hydrogen interstitial defect in a-Ga-Zn-O, Ga/Zn = 1/1 (simulation cell of 162 atoms, sample ID 4) was studied in r²SCAN + transition-state theory (remark: a learned potential made the glass; the activation energy is too high, to judge by measurements), where its log10 of the defect's diffusivity in cm²/s (charge +1, at 100 °C) equals -15.2, its log10 of the defect's diffusivity in cm²/s (charge +1, at 200 °C) equals -12.4, its log10 of the defect's diffusivity in cm²/s (charge +1, at 300 °C) equals -10.6 and its log10 of the defect's diffusivity in cm²/s (charge +1, at 400 °C) equals -9.4.